rSCAN predicts that IrPtSi2 (Pmm2, #25) has a computed band gap of 0.00 eV.